Calculated properties

1. ordered CsCd$_{1.5}$Zn$_{0.5}$F$_6$ (R$\bar{3}$m): DFT (r2SCAN) formation energy -2.35 eV/atom
2. MgN$_2$H$_6$Cl$_2$ (Imma): r²SCAN+rVV10 shifted to the HSE06 gap refractive index at long wavelengths 1.62, electronic permittivity 2.62, refractive index at 589 nm 1.64, birefringence at long wavelengths 0.038, birefringence at 589 nm 0.038, Abbe number 57
3. Pt$_3$Pd$_2$Sr (P6/mmm): DFT (r2SCAN) (remark: metallic, and in good metals electrons carry most of the heat) bulk over shear modulus 2.24, longitudinal sound speed 4.36 km/s, transverse sound speed 2.31 km/s, mean sound speed 2.58 km/s, Debye temperature 290 K, minimum lattice thermal conductivity 0.71 W/(m K)
4. AgCuCdSiS4 (I-4): DFT (r2SCAN) bulk modulus 73 GPa
5. RbCe(SO4)2·H2O (P21/c): r²SCAN+U shifted to the HSE06 gap refractive index at 589 nm (along b) 1.55, refractive index at 589 nm (at 49° from c) 1.57, refractive index at 589 nm (at 20° from a) 1.58
6. NiHf$_4$P (P4/mcc): DFT (r2SCAN) states at the Fermi level 0.74 per eV per atom
7. CaPdF6 (R-3): r²SCAN shifted to the HSE06 gap refractive index at long wavelengths 1.64, electronic permittivity 2.70, refractive index at 589 nm 1.67, birefringence at long wavelengths 0.021, birefringence at 589 nm 0.023, Abbe number 32
8. WV$_4$Zr (F$\bar{4}$3m): DFT (r2SCAN) shear modulus 27.8 GPa, Young's modulus 79.6 GPa, Poisson ratio 0.43, density 8.73 g/cm³, hydrostatic bulk modulus 192 GPa, universal anisotropy index 0.11
9. CoF$_3$ (P4/mbm): r²SCAN+U mean spins with what they induce (Co) 4 μB
10. Y$_8$CN$_3$ (R$\bar{3}$m): r²SCAN+rVV10 elastic constant (C11) 184 GPa, elastic constant (C12) 47.3 GPa, elastic constant (C13) 26.7 GPa, elastic constant (C33) 145 GPa, elastic constant (C44) 7.6 GPa, elastic constant (C14) 12.5 GPa
11. CuNiAs$_6$ (C2/m): DFT (r2SCAN) formation energy -0.07 eV/atom
12. AlCu$_2$La$_5$ (I4/mcm): DFT (r2SCAN) Curie Weiss temperature 27 K
13. Sr2AgIn (P21/m): DFT (r2SCAN) (remark: metallic, and in good metals electrons carry most of the heat) bulk over shear modulus 3.39, longitudinal sound speed 2.77 km/s, transverse sound speed 1.28 km/s, mean sound speed 1.44 km/s, Debye temperature 132 K, minimum lattice thermal conductivity 0.28 W/(m K)
14. ZnAgNaF$_4$ (Imma): DFT (r2SCAN) electron mass (along b) 0.52 m_e, electron mass (along c) 0.55 m_e, electron mass (along a) 0.60 m_e
15. YLaSi$_3$ (Cmcm): DFT (r2SCAN) bulk modulus 90 GPa
16. Zn$_{12}$Cu$_5$La$_2$ (R$\bar{3}$m): DFT (r2SCAN) nearest neighbours (Cu–Zn) 2.53 Å, nearest neighbours (Zn–Zn) 2.53 Å, nearest neighbours (Cu–Cu) 2.59 Å, nearest neighbours (La–Cu) 3.11 Å